With PBEsol, we obtain for an As atom occupying a S lattice site (site 3 of 5) in MgPb2Sn2S5 [R3m] (substitution level 1/15) a substitution energy of 1.61 eV. Calculations on a Sc atom occupying a Pb lattice site in scrutinyite (lead(IV) oxide) (substitution level 1/8) with r2SCAN+rVV10 yield a substitution energy of -5.30 eV. With r2SCAN+rVV10, we obtain for a Ga atom occupying an Al lattice site in NbCo3Al2 [P4/mmm] (substitution level 1/8) a substitution energy of 0.58 eV. With PBEsol, we obtain for a Ge atom occupying a Si lattice site in Sc6PdSi2 [P31m] (substitution level 1/6) (remark: doubtful: the cells may differ in a second way, such as a distortion that only some of them made, so their differences needn't come from the stated change) a substitution energy of -0.28 eV. With AM05, we obtain for a Ga atom occupying an Al lattice site in LaZn2Al2 [I4/mmm] (substitution level 1/10) (remark: doubtful: it includes the strain energy of another functional's geometry) a substitution energy of -0.17 eV. With HSE06, we obtain for an Al atom occupying a Ge lattice site in BaZrGeO5 [C2/c] (substitution level 1/4) a substitution energy of -0.86 eV. Calculations on a Se atom occupying an O lattice site (site 3 of 5) in barium titanium oxide [C2221] (substitution level 1/18) with HSE06 (remark: doubtful: it includes the strain energy of another functional's geometry) yield a substitution energy of 4.43 eV. With r2SCAN, we obtain for a Bi atom occupying a Ca lattice site in CaZnO2 [Pnma] (substitution level 1/8) a substitution energy of 6.67 eV. With SevenNet-0 (machine-learned potential), we obtain for a S atom occupying an O lattice site (6-fold site) in antiferrodistortive strontium titanium oxide (substitution level 1/24) a substitution energy of 3.87 eV. With PET-OMAD-S (machine-learned potential), we obtain for an In atom occupying an Au lattice site (12-fold site) in Sr2Pd5Au5 [Pmmm] (substitution level 1/10) a substitution energy of -0.54 eV. Calculations on a Ga atom occupying an In lattice site (site 5 of 6) in In6PAs2Sb3 [P1] (substitution level 1/12) with HSE06 yield a substitution energy of -0.15 eV. Calculations on Se substituting for P in Sc6P2S3O [P-1] (1 in 6) with r2SCAN yield a substitution energy of 0.11 eV. Calculations on an O atom occupying a F lattice site (next to 1 Sn) in Rb2PbSnF6 [R3] (substitution level 1/24) with HSE06 (remark: doubtful: a missing or small moment may come from starting with too little spin, or none) yield a substitution energy of 3.08 eV. Calculations on Ag substituting for Cd (site 1 of 2) in Mg2CdZnO4 [Pm] (1 in 4) with PBEsol+D3(BJ) (remark: doubtful: it includes the strain energy of another functional's geometry) yield a substitution energy of 2.85 eV. Calculations on a Ga atom occupying an Al lattice site (next to 3 P and 1 Si) in AlSiP [P3m1] (substitution level 1/18) with HSE06 yield a substitution energy of 0.29 eV. With r2SCAN+SOC, we obtain for a Be atom occupying an Al lattice site (site 1 of 3) in GaAl5As4Sb2 [P2] (substitution level 1/10) (remark: doubtful: it includes the strain energy of another functional's geometry) a substitution energy of 1.26 eV. Calculations on a Ti atom occupying an Y lattice site in YAg2Si2 [I4/mmm] (substitution level 1/5) with HSE06 yield a substitution energy of 2.62 eV. Calculations on Cl substituting for Te (site 2 of 5) in Pb8Sn2Se5Te5 [P1] (1 in 10) with PET-MAD-S 1.6 (machine-learned potential) yield a substitution energy of -0.78 eV. With PET-OMAD-S (machine-learned potential), we obtain for an Ag atom occupying an In lattice site (site 1 of 2) in Pd3InAs [P1] (substitution level 1/6) a substitution energy of 1.26 eV. With r2SCAN, we obtain for an As atom occupying a Ge lattice site in Zr3Ti3Ge2Si [P31m] (substitution level 1/12) a substitution energy of -1.06 eV. Calculations on Sb substituting for Se in Ag2CdSiS3Se [Cm] (1 in 4) with r2SCAN+rVV10 (remark: doubtful: it includes the strain energy of another functional's geometry) yield a substitution energy of 1.83 eV. With r2SCAN+SOC, we obtain for a Ge atom occupying an Al lattice site (5-fold site) in LaCoAl6 [P4/mmm] (substitution level 1/24) a substitution energy of -0.70 eV. With r2SCAN, we obtain for a Co atom occupying a Ru lattice site in Ca2LaRuO6 [R-3] (substitution level 1/4) (remark: doubtful) a substitution energy of 2.24 eV. With r2SCAN, we obtain for a vanadium atom occupying a Sc lattice site (site 1 of 2) in Y3ScO6 [R-3] (substitution level 1/4) a substitution energy of 2.97 eV.